{"compound": "a-InGaZnO4 cooled at a rate of 270 × 10¹² K/s", "system": "O atom (bonded to 2 In and 2 Ga; 3.16 Å from the defect) at an O vacancy holding one H (charge -1; as H on metal; the missing O was bonded to 2 In and 1 Ga; nearest metals Zn at 1.7 Å, In at 2.0 Å, In at 2.5 Å, Zn at 3.0 Å and Ga at 3.5 Å)", "method": "r2SCAN", "remark": "such values missed their lab check; a learned potential made the glass; it may ionize in a larger cell; metals trap two of the electrons, and in HSE06 such forms are almost never as stable as charge +1", "electric quadrupole coupling constant C_Q of the O-17 nucleus [MHz]": 3.40, "EFG tensor asymmetry": 0.58}
{"compound": "amorphous mixed oxide of indium, gallium and zinc in the atomic proportions 1:4:1", "system": "O atom (bonded to 3 Ga; 1.72 Å from the defect) at interstitial H (charge -1; as a hydroxyl; nearest metals Ga at 2.4 Å, Ga at 2.4 Å, Ga at 2.4 Å, Ga at 2.5 Å and Ga at 2.8 Å)", "method": "HSE06 on r2SCAN geometries", "remark": "such values missed their lab check; a learned potential made the glass; it may ionize in a larger cell; metals trap two of the electrons, and in HSE06 such forms are almost never as stable as charge +1", "electric quadrupole coupling constant C_Q of the O-17 nucleus [MHz]": 4.39}
{"compound": "amorphous mixed oxide of indium, gallium and zinc in the atomic proportions 1:3:2", "system": "O atom (bonded to 2 In and 1 Ga; 2.78 Å from the defect) at an O vacancy holding one H (charge +1; as H on metal; the missing O was bonded to 1 In, 1 Ga and 1 Zn; nearest metals Zn at 1.7 Å, Ga at 2.0 Å, In at 2.6 Å, Ga at 3.1 Å and Ga at 3.2 Å)", "method": "HSE06 on r2SCAN geometries", "remark": "such values missed their lab check; a learned potential made the glass", "electric quadrupole coupling constant C_Q of the O-17 nucleus [MHz]": 5.81}
{"compound": "indium zinc oxide (amorphous, 5 In per 1 Zn)", "system": "O atom (bonded to 2 In and 1 Zn; to 3 In and 1 Zn without the defect; 1.77 Å from the defect) at an O vacancy (charge +2; the missing O was bonded to 2 In and 1 Zn; nearest metals In at 1.9 Å, Zn at 2.0 Å, In at 2.2 Å, In at 3.0 Å and In at 3.2 Å)", "method": "r2SCAN", "remark": "such values missed their lab check; a learned potential made the glass; the structure isn't a minimum in HSE06", "electric quadrupole coupling constant C_Q of the O-17 nucleus [MHz]": -4.35, "EFG tensor asymmetry": 0.86}
{"compound": "amorphous mixed oxide of indium, gallium and zinc in the atomic proportions 4:1:1", "system": "O atom (bonded to 3 In; 2.54 Å from the defect) at an O vacancy holding one H (charge -1; as H on metal; the missing O was bonded to 2 In and 2 Ga; nearest metals Ga at 1.8 Å, Ga at 2.2 Å, In at 2.3 Å, In at 2.3 Å and Ga at 3.4 Å)", "method": "LAK on r2SCAN geometries", "remark": "such values missed their lab check; a learned potential made the glass; the structure isn't a minimum in HSE06; it may ionize in a larger cell; metals trap two of the electrons, and in HSE06 such forms are almost never as stable as charge +1", "electric quadrupole coupling constant C_Q of the O-17 nucleus [MHz]": 4.41}
{"compound": "amorphous mixed oxide of indium, gallium and zinc in the atomic proportions 3:1:2", "system": "O atom (bonded to 3 In and 1 Ga; 2.35 Å from the defect) at interstitial H (charge -1; as H on metal; nearest metals In at 1.8 Å, Ga at 2.2 Å, Zn at 2.3 Å, In at 3.1 Å and In at 3.3 Å)", "method": "LAK on r2SCAN geometries", "remark": "such values missed their lab check; a learned potential made the glass; usually not the lowest form at this charge", "electric quadrupole coupling constant C_Q of the O-17 nucleus [MHz]": -3.57}
{"compound": "amorphous mixed oxide of indium, gallium and zinc in the atomic proportions 5:1:6", "system": "O atom (bonded to 4 Zn; 3.41 Å from the defect) at interstitial H (charge +1; as a hydroxyl; nearest metals Zn at 2.3 Å, In at 2.4 Å, In at 2.5 Å, Zn at 2.6 Å and In at 3.0 Å)", "method": "HSE06 on r2SCAN geometries", "remark": "such values missed their lab check; a learned potential made the glass", "electric quadrupole coupling constant C_Q of the O-17 nucleus [MHz]": -1.84}